Calculated properties

| crystal | symmetry | theory | density of states N(E) averaged over approximately E_F ± 0.2 eV [states/eV per atom] |
|---|---|---|---|
| Pb₂TiTaO₆ | P4/mmm | r²SCAN | 0.296 |